Simulation summary

Calculations on N2O on Ge(100)-(2×1) bearing an OH–H pair on every dimer in the same-side (non-alternating) arrangement along the row (coverage 0.78 per nm², reacted: split into N2 (unbound) and O (on Ge), 1 N-O bond opened) with r2SCAN+rVV10 (remark: not checked against measurements; other products may be lower) yield a reactive adsorption energy from the gas (negative if exothermic) of -3.29 eV. Calculations on an In atom (bonded to 4 O and 1 H; to 5 O without the defect; 1.84 Å from the defect) at an O vacancy holding one H (charge +1; as H on metal; the missing O was bonded to 2 In and 2 Zn; nearest metals Zn at 1.8 Å, In at 2.0 Å, In at 2.5 Å, Zn at 2.7 Å and In at 3.5 Å) in amorphous oxide with a metal composition of In:Ga:Zn = 2:1:3 with LAK on r2SCAN geometries (remark: such values missed their lab check, which had only other elements; a learned potential made the glass) yield a ¹¹⁵In quadrupole coupling C_Q (eQV_zz/h) of 170 MHz. With DD-PBE0, we obtain for interstitial O in amorphous InGaZnO4 of low density (5.53 g/cm³) (at a site where it rests at charge 0 as a peroxide ion, with O bonded to Zn at 2.06 Å, Ga at 2.28 Å, In at 2.38 Å, and O bonded to Zn at 2.01 Å, In at 2.19 Å, Fermi level at the conduction band minimum, against ½O2) (remark: a learned potential made the glass; not checked against measurements, and a related check on crystals missed; a single hole may be bound too weakly; one site in one model) a formation energy of the defect in the -1 charge state of -0.57 eV. Calculations on the reactant complex of the gas-phase ligand exchange Ni(CH2CHCH2)Cp + Al(C2H5)3 → Ni(C2H5)Cp + Al(CH2CHCH2)(C2H5)2 (singlet) with ωB97X-D3(BJ) yield an entropy relative to the separated reactants at 298 K and 1 bar of -202.9 J/(mol K), a d(C–Al) of the additional bond between the reactants of 2.82 Å, a Mayer bond index of the additional C–Al bond joining the two reactants of 0.12 and a net Hirshfeld charge on the first reactant moiety of 0.21 e. With DD-PBE0 on HSE06 geometries, we obtain for F on the O site paired with La on the Zr site in monoclinic ZrO2 (P21/c, no. 14) (charge +1, spin 1/2, on the O site with 3 Zr at a mean 2.09 Å, about C1 symmetry, nucleus: Zr with 7 O at 2.02 to 2.37 Å, 2.12 Å from the atom with the most spin) (remark: a lower, rearranged state exists; the isotropic part lacks core polarization) an anisotropic component (A∥ − A_iso)/2 of the ⁹¹Zr hyperfine tensor of -1.23 MHz. With RPBE//r2SCAN+rVV10, we obtain for the ligand transfer F* + GeCl4 → Cl* + GeFCl3, which hands Cl to a top Mg atom (originally bonded to 5 F) on MgF2(110) surface (1.58 nm² cell) (remark: r2SCAN+rVV10 missed its lab check on barriers; the saddle covers only part of the step) a barrier height measured from the adsorbed state of 0.59 eV and an energy of the transition state relative to the isolated reactants of 0.80 eV. With HSE06 on r2SCAN geometries, we obtain for a Ga atom (bonded to 4 O; 3.78 Å from the defect) at interstitial H (charge -1; as H on metal; nearest metals Ga at 1.5 Å, In at 2.3 Å, Ga at 3.2 Å, In at 3.3 Å and Ga at 3.3 Å) in amorphous indium-gallium oxide (1:1 In:Ga) (remark: such values missed their lab check; a learned potential made the glass; usually not the lowest form at this charge) a gallium-71 quadrupolar coupling C_Q of -10.1 MHz. Calculations on a Pd monomer on Mo(211) with r2SCAN+rVV10 (remark: the program warned about an electronic state; the slab's magnetism may be an artefact) yield an energy change on exchange with a surface atom of 1.021 eV. Calculations on the gas-phase protolysis MoHCp2(OH) + H2O → MoCp2(OH)2 + H2 with PBE0-D3(BJ)//ωB97X-D3(BJ) (remark: the same calculation in ωB97M-V missed its lab check on activation energies) yield an enthalpy of activation at 298 K (singlet pathway, from separated reactants) of 183.5 kJ/mol. With r2SCAN ΔSCF on r2SCAN+rVV10 geometries, we obtain for an N atom (in a molecule with no bond to the surface; bonded to 2 C and Si; accepting an H bond from O) of intact adsorbed SiMe3(NEt2) on amorphous Al2O3 with 7.2 OH groups/nm² (coverage 0.90 per nm²) (remark: its lab check passed, but had no case like this; one small patch, and a learned potential made the glass; the surface is metastable, as it has a lower form) a N 1s BE (vs. E_vac of the adsorbate-free surface, one-point calibration to experiment) of 403.58 eV. Calculations on a surface Ni atom (bonded to 4 Si, and to N of the adsorbate; 0.4 Å above the adsorbate-free surface's top heavy atom) beside intact adsorbed Ta(NMe2)5 on bare NiSi(010), in the setting Pnma, whose b is the shortest axis (coverage 0.44 per nm²) with RPBE ΔSCF on r2SCAN+rVV10 geometries (remark: its lab check passed, but had no case like this; the thin slab distorts; the surface is metastable, as it has a lower form; its calibration, in a metal, may not carry over; at best metastable, as a reacted form is lower) yield a Ni 2p3/2 binding energy (referenced to the Fermi level, calibrated to one measured line) of 852.89 eV. Calculations on a Si dangling bond (backed by two Si and one O) with added S near the interface of HfO2/SiO2 on Si(001) (0.5 Å into the Si from interface 4, the lower (001) face of Si against SiO2) with DFT-r2SCAN (remark: one site in one model; the site was built around H, so may be tight; a lower structure may be missing; its depth differs with its charge; not checked against measurements) yield a passivation reaction energy (negative if exothermic) exchanging atoms with orthorhombic S8 (Fermi level at mid-gap of Si) of -1.50 eV and an energy of passivation by H2S with release of H2 (exothermic if negative), Fermi level at mid-gap of silicon of -1.22 eV. Calculations on the interface between N-terminated rocksalt TaN(111) and fcc Ir(111) (listed from the bottom up, matched at 3:4 surface cells, strained by up to 0.5%, each crystal's close-packed rows turned from the last one's by 30°) with PBEsol with spin–orbit coupling + Landauer transport (remark: the same calculation in r2SCAN missed its lab check on sharp joins of pure metals; an idealized interface; a layer is distorted or partly rebuilt) yield an area-specific resistance of 7.23 fΩ m², an average reflection probability for electrons incident from the lower TaN of 91.9 %, a mean probability of electron backscattering into the upper Ir for incidence from that side of 93.0 % and an area-normalized Landauer conductance of 0.1280 ×10¹⁵ S/m². With HSE06 ΔSCF on r2SCAN geometries, we obtain for an O atom (neighbours Ga at 1.86 Å (which has 4 O), Zn at 1.97 Å (4 O), Zn at 2.10 Å (4 O), In at 2.39 Å (6 O)) in amorphous oxide with a metal composition of In:Ga:Zn = 1:1:2 (defect-free, quenched sample 7) (remark: not checked against measurements; a learned potential made the glass) an O 1s XPS binding energy shift vs. the mean over O atoms in the defect-free film of 0.46 eV. With DFT-r2SCAN, we obtain for Ga on the Hf site paired with Ti on the Hf site in ordered Hf0.5Zr0.5O2 (Pc, no. 7) (an ordered alloy, in its lowest form at each charge) (remark: not checked against measurements) a ΔV_rel (q = -1, EF = EV) of -2.4 Å³, a relaxation volume of the defect with charge -1, electron chemical potential at the CBM of -4.5 Å³, a gradient of formation energy against tensile biaxial strain, (001) plane, charge -1, p-type limit (EF at VBM) of 24 meV/% and a ∂E_form/∂ε for [100] uniaxial loading with free lateral relaxation, tensile strain positive, charge -1, Fermi energy at the VBM of -16 meV/%. Calculations on Pt at a substitutional site paired with S at a substitutional site in Si (charge -1, spin 1/2, about Cs symmetry, nucleus: Si with 4 Si at 2.36 to 2.39 Å, 4.03 Å from the atom with the most spin, mean of 2 alike) with PBEsol on HSE06 geometries (remark: this charge is never the stable one) yield a ∫(ρ↑ − ρ↓) dV over the atom's Voronoi cell of 0.016 electrons. Calculations on an In atom (with a share of the trapped electrons; neighbours O at 2.15, 2.16, 2.21, 2.21 and 2.32 Å; nearest metal In at 2.96 Å; 2.12 Å from the defect) at an O vacancy (charge 0; the missing O was bonded to 4 In; nearest metals In at 1.8 Å, In at 2.1 Å, In at 2.2 Å, In at 2.8 Å and In at 3.5 Å) in amorphous In-Ga-Zn oxide (In:Ga:Zn = 4:1:1) with r2SCAN ΔSCF (remark: not checked against measurements; a learned potential made the glass; includes a lasting rearrangement of the glass) yield an In 3d XPS binding energy shift vs. the mean over In atoms in the defect-free film of -0.24 eV. Calculations on a surface Ti atom (bonded to 6 O; 1.5 Å below the adsorbate-free surface's top heavy atom) beside intact adsorbed SiF4 on hydroxylated anatase TiO2(001) slab with 4.7 terminally bound OH per nm² of surface (coverage 0.78 per nm²) with HSE06 ΔSCF on r2SCAN+rVV10 geometries (remark: its lab check passed, but had no case like this; the real surface's full reconstruction is left out; its calibration, in a metal, may not carry over; less sure for a transition metal in a compound) yield a Ti 2p3/2 BE (vs. E_vac of the adsorbate-free surface, one-point calibration to experiment) of 463.72 eV. Calculations on a loss peak (mostly the O-H stretch of weakly hydrogen-bonded OH bonded to Si; the higher in wavenumber of 2 such) in the infrared difference spectrum (after less before, reacting groups only, field normal to the surface, 20 cm-1 line width) of the step O-H* + SiMe3Cl → O-SiMe2Cl* + CH4 on (101) surface of α-cristobalite SiO2 with 4.9 Q³ silanols/nm² (1.6 nm² cell) with r2SCAN+rVV10 (remark: such values missed their lab check in r2SCAN+rVV10; the product may have lower forms) yield a harmonic frequency ω of 3773 1/cm. Calculations on thermal ALD of ZrSi2 on Si-terminated ZrSi2(021) (axes c < a < b) from Zr(CH3O)(MeCp)2(CH3), then SiH3N(CH3)2 (doses: 10 Pa for 2 s then 100 Pa for 10 s, with 5 s purges) with a mean-field microkinetic model on r2SCAN+rVV10//rev-vdW-DF2 (worse than guessing on published processes) (remark: this model missed its lab check; the model has no sink for the precursor's carbon, so any that stays limits growth; no growth of ZrSi2, with solid SiC favoured; that may be false, as this functional puts deposition too far uphill) yield a net Si GPC at 100 °C of 0.00 atoms/nm² and a net Zr GPC at 100 °C of 0.00 atoms/nm². Calculations on the etch step (*N)2SnF2 + HCl(g) → (*N)SnClF2 + *NH (HCl breaking the Sn-N back bond; once the site has reacted with 1 HF; Sn in place of the reacting Si atom; the site also has a dative bond to *NH2) on β-Si3N4(0001) with surface group densities of 6.0 nm⁻² for NH2 and 6.0 nm⁻² for NH (1.50 nm² cell) with HSE06-D3(BJ)//r2SCAN+rVV10 with a ωB97M-V cluster correction (remark: not checked against measurements; a proton is already shared or passed in the adsorbed state) yield an E_ads of the reactant (negative if bound) of -1.08 eV. With r2SCAN+rVV10, we obtain for the ligand transfer F* + SiCl4 → Cl* + SiFCl3, which hands Cl to a top Hf atom (originally bonded to 6 F; already with 2 Cl in place of as many F) on HfF4(100) surface (1.52 nm² cell) (remark: not checked against measurements; other bonds change too) a reaction energy ΔE = E(separated products) − E(separated reactants) of 0.27 eV, an E(adsorbed products) − E(separated reactants) of -0.55 eV and an E_des of the gaseous product of 0.82 eV. With LAK on r2SCAN geometries, we obtain for an O atom (bonded to 1 In and 3 Zn; 3.43 Å from the defect) at an O vacancy holding one H (charge +1; as H on metal; the missing O was bonded to 2 In and 1 Zn; nearest metals Zn at 2.0 Å, In at 2.1 Å, In at 2.5 Å, Zn at 2.8 Å and Zn at 3.2 Å) in amorphous indium-zinc oxide (1:5 In:Zn) (remark: such values missed their lab check; a learned potential made the glass) a C_Q(¹⁷O) of -2.83 MHz. Calculations on the reaction CH3C(CH2)O* + O* → CH3C(CH)O* + OH* on the W(110) surface with r2SCAN+rVV10//rev-vdW-DF2 (remark: the same calculation in rev-vdW-DF2 missed its lab check) yield an activation barrier with respect to the separately adsorbed reactants of 1.40 eV. Calculations on the elementary step SiH3N(CH3)2* → SiH2N(CH3)2* + H* on CoSi2(111) (Si termination) with CO pre-adsorbed at 3.6 per nm² (1.12 nm² cell) with harmonic transition-state theory on r2SCAN+rVV10//rev-vdW-DF2 (remark: the same calculation in rev-vdW-DF2 missed its lab check on clean surfaces' barriers; may be too fast, as any rise to the separated fragments isn't counted) yield a log₁₀ of the forward rate constant kf (s⁻¹) at 200 °C of 6.8, a log₁₀ of the forward rate constant kf (s⁻¹) at 300 °C of 7.7 and a log₁₀ of the forward rate constant kf (s⁻¹) at 400 °C of 8.3. Calculations on gaseous VOBr2 (name: dibromooxovanadium) with binary-encounter-Bethe (BEB) theory on G0W0 levels//ωB97X-D3(BJ) (remark: not checked against measurements) yield an electron-impact total ionization cross section (TICS) at 12 eV of 0.314 Å², an electron-impact total ionization cross section (TICS) at 15 eV of 2.27 Å², an electron-impact total ionization cross section (TICS) at 20 eV of 5.45 Å², an electron-impact total ionization cross section (TICS) at 30 eV of 9.35 Å², an electron-impact total ionization cross section (TICS) at 50 eV of 12.3 Å² and an electron-impact total ionization cross section (TICS) at 70 eV of 12.8 Å². Calculations on Ti(CH3)Cp adsorbed on Si/Ti-terminated C54-TiSi2(131) (axes a < b < c) with rev-vdW-DF2 (remark: this method missed its lab check) yield a reaction energy of formation from solid titanium, gaseous CH4 and gaseous H2 of 2.91 eV. Calculations on the gas-phase dissociative electron attachment e⁻ + Ti(SiH3)(NMe2)3 → Ti(SiH3)(NMe2)2⁻ + NMe2 with r2SCAN-D4//ωB97X-D3(BJ) (remark: not checked against measurements) yield a thermodynamic energy threshold E_thr at 0 K of 2.77 eV. With HSE06 on r2SCAN geometries, we obtain for an O atom (bonded to 2 Ga and 1 Zn; 2.96 Å from the defect) at an O vacancy holding one H (charge +1; as H on metal; the missing O was bonded to 3 Ga; nearest metals Ga at 1.8 Å, Ga at 1.8 Å, Ga at 3.3 Å, Ga at 3.4 Å and Ga at 3.4 Å) in amorphous In-Ga-Zn oxide (In:Ga:Zn = 1:3:2) (remark: such values missed their lab check; a learned potential made the glass) a C_Q(¹⁷O) of 5.95 MHz. Calculations on Ir on the Ga site in GaAs (charge +1, spin 1/2, about C3v symmetry, nucleus: As with 1 Ir at 2.40 Å and 3 Ga at 2.48 Å, 2.4 Å from the atom with the most spin) with DD-PBE0 on HSE06 geometries (remark: sensitive to the k-mesh) yield a ∫(ρ↑ − ρ↓) dV over the atom's Voronoi cell of 0.148 electrons. With HISS, we obtain for interstitial Cl in amorphous In-Ga-Zn-O with an In:Ga:Zn atomic ratio of 1:2:1 (at a site where it rests at charge -1 as a chloride ion, with Cl bonded to Zn at 2.27 Å, Zn at 2.57 Å, Fermi level at the conduction band minimum, against ½Cl2) (remark: a learned potential made the glass; not checked against measurements; one site in one model) a formation energy of the defect in the -1 charge state of -1.18 eV. With r2SCAN+rVV10, we obtain for the reaction La-O + NH3 → La-NH2 + H-O of one molecule with one La-O bond in La2O3 glass (at one 2.55 Å bond picked for a low transition state, with the attacked La bonded to 6 O, and the leaving O to 4 La at angles of 89°, 94° and 122° to the bond, at the transition state) (remark: a learned potential made the glass; other bonds change too; the attacked bond doesn't fully break) an imaginary-mode wavenumber with the rest of the host held rigid of 804 1/cm, a separation between the La under attack and the departing O of 2.46 Å, a La–N distance (attacked atom to the molecule's N) of 3.08 Å, a N(molecule)–H(transferred) distance of 1.24 Å and a distance d(O–H) between the leaving and transferred atoms of 1.30 Å.